DFT results

MGGAC run on TaAsTe (100) (space group Immm), 7.1 Å film finished: N(E) within ~0.2 eV of E_F = 0.604 states/eV per atom